| formula | space group | case | method | mean ε_trans [%] |
|---|---|---|---|---|
| Al1 Ga1 N2 | P3m1 | +2% [112̄0] uniaxial strain | DFT (PBEsol) | -0.504 |
| MnNi3 | P4/mmm | +0.8% uniaxial strain along [001] | DFT (PBE) | -0.295 |